{"formula": "Ca4BiSeSI", "sg": "I-4m2, No. 119", "xc": "r²SCAN", "remark": "doubtful: the cell and its end members may not have kept one structure", "formation energy referenced to the I4/mmm phases of Ca4BiSe2I and Ca4BiS2I [meV/atom]": -1.829}